{"compound": "gaseous MgCp2(OH2)⁻", "system": "doublet, rearranged, anion of: aquabis(cyclopentadienyl)magnesium", "method": "ωB97X-D3(BJ)", "remark": "more diffuse functions might bind the anion more", "shortest magnesium–carbon distance [Å]": 2.315, "d(Mg–O) [Å]": 2.008}